DFT results

r2SCAN+rVV10//rev-vdW-DF2 run on decomposition of surface-bound RhCl3 to surface-bound RhCl2 and chlorine adatom on Rh(111) (remark: the same calculation in rev-vdW-DF2 missed its lab check; it probably has a faster way to split; the saddle is mainly another motion than the bond's breaking; the slab's lower magnetic state isn't used) finished: transition-state energy relative to the adsorbed reactant = 0.28 eV, apparent activation barrier, referenced to the gas-phase reactant = -5.04 eV
RPBE//rev-vdW-DF2 run on reaction Ru(tmm)(CO)3* → Ru(CH2C(CH)CH2)(CO)3* + H* on Ru(10-11), tmm: trimethylenemethane finished: transition-state energy relative to the adsorbed reactant = 0.63 eV, apparent activation barrier, referenced to the gas-phase reactant = -1.07 eV
optB88-vdW//rev-vdW-DF2 run on CH2CCHCCH* dissociation into CH2CCHC* and CH* on the Ni/Si-terminated NiSi(111) surface (remark: the same calculation in rev-vdW-DF2 missed its lab check; the saddle has no imaginary mode on a rigid slab; a much lower path may exist) finished: transition-state energy relative to the adsorbed reactant = 2.08 eV, apparent activation barrier, referenced to the gas-phase reactant = -2.18 eV
RPBE//rev-vdW-DF2 run on decomposition of surface-bound CCCHCHCC to surface-bound CCCHCCC and hydrogen adatom on Mo(321) finished: transition-state energy relative to the adsorbed reactant = 1.23 eV